First-principles data

AlBO3 (space group Pbcn); diffusion Monte Carlo on cohesion (with LDA's fixed nodes, against r2SCAN); DMC correction to E_coh: 0.00 eV per atom